{"formula": "Zr3In/c-BN(110) metal-semiconductor junction", "xc": "DFT-r2SCAN", "interfacial energy [J/m^2]": 2.02}
{"formula": "Ag on AlGaSb2(110)", "xc": "DFT-r2SCAN", "interfacial energy [J/m^2]": 0.65}